Computed values

## IrCo2AgAl4 [R-3m], (11-20) surface, 6.3 Å film
r²SCAN results
surface energy γ: 1.62 J/m2

## (11-20) ordered K0.5Na0.5CuTe surface [No. 164], 6.6 Å film
HSE06 results
surface energy γ: 0.37 J/m2

## (11-20) Mg4Ag3Ge surface [No. 166], 11.6 Å film
HSE06 results
remark: doubtful: it includes the strain energy of another functional's geometry
surface energy γ: 0.74 J/m2

## (100) BaIr2As2 surface [No. 139], 4.0 Å film
MS-PBEl results
remark: doubtful: it includes the strain energy of another functional's geometry
surface energy γ: 0.91 J/m2

## (11-20) ordered BaZnSi0.5Sn0.5 surface [No. 187], 4.5 Å film
LDA results
remark: doubtful: it includes the strain energy of another functional's geometry
surface energy γ: 0.89 J/m2

## (001) Nb4O5 surface [No. 137], 7.2 Å film
r2SCAN+SOC results
remark: doubtful: it includes the strain energy of another functional's geometry
surface energy γ: 2.14 J/m2

## (001) LiBeN surface [No. 14], 9.4 Å film
HSE06 results
surface energy γ: 2.65 J/m2

## (010) CuBSSe surface [No. 9], 14.4 Å film
GGA-PBEsol results
surface energy γ: 0.42 J/m2

## (010) Hf2N2O surface [No. 11], 5.1 Å film
BEEF-vdW results
remark: doubtful: it includes the strain energy of another functional's geometry
surface energy γ: 1.97 J/m2

## (100) Ir2CuO6 surface [No. 136], 6.7 Å film
r²SCAN results
surface energy γ: 1.73 J/m2

## (001) Pt2Pd5 surface [No. 12], 18.2 Å film
PET-OMAD-S (machine-learned potential) results
surface energy γ: 1.88 J/m2

## Ti2Pd2Sn [R-3m], (10-11) surface, 11.1 Å film
r²SCAN results
surface energy γ: 1.71 J/m2

## (010) Th2Al2C3 surface [No. 58], 17.3 Å film
HSE06 results
remark: doubtful: it includes the strain energy of another functional's geometry
surface energy γ: 2.21 J/m2

## (11-20) ordered Nb2CSi0.5Ge0.5 surface [No. 187], 4.8 Å film
PET-OMAD-S (machine-learned potential) results
surface energy γ: 2.48 J/m2

## (001) Ni5Al surface [No. 59], 9.9 Å film
HSEsol results
remark: doubtful: it includes the strain energy of another functional's geometry
surface energy γ: 2.27 J/m2

## Y4ZnAl [P4/mmm], (101) surface, 10.1 Å film
LDA results
remark: doubtful: it includes the strain energy of another functional's geometry
surface energy γ: 1.47 J/m2

## (100) CoPt3Ni2 surface [No. 12], 19.4 Å film
GGA-PBEsol results
surface energy γ: 1.93 J/m2

## (10-11) Ti2Cr2C3 surface [No. 166], 12.7 Å film
MACE-MPA-0 (machine-learned potential) results
surface energy γ: 3.07 J/m2

## (11-20) O3-NaTiS2 surface [No. 166], 6.9 Å film
GGA-PBEsol results
surface energy γ: 0.66 J/m2

## (100) TiMnSb surface [No. 129], 8.1 Å film
r²SCAN results
remark: doubtful: it includes the strain energy of another functional's geometry
surface energy γ: 1.22 J/m2

## (11-20) RbPtO6I surface [No. 149], 5.2 Å film
r2SCAN+D3(BJ) results
surface energy γ: 0.94 J/m2

## (10-10) La3ZnIn2 surface [No. 164], 9.4 Å film
r2SCAN+D3(BJ)+SOC results
remark: doubtful: it includes the strain energy of another functional's geometry
surface energy γ: 1.00 J/m2

## (100) Sc4Ru3Co surface [No. 139], 6.7 Å film
HSE06 results
remark: doubtful: it includes the strain energy of another functional's geometry
surface energy γ: 1.73 J/m2

## (100) VMoN surface [No. 129], 4.3 Å film
r²SCAN results
surface energy γ: 2.78 J/m2